Formula, Symmetry, Method, Calculated lowest direct bandgap [eV]
Na2LiCa6N3S3, C2/m, HSE06, 2.052